We ran HSEsol on the (010) surface of AgHg2InS4 (space group Cm) (8.2 Å film) (remark: doubtful: it includes the strain energy of another functional's geometry) and found that its surface formation energy is 0.30 J m-2.

We ran GGA-PBEsol on the (101̄0) facet of potassium azide (KN₃) (space group No. 166) (10.7 Å film) and found that its surface formation energy is 0.32 J m-2.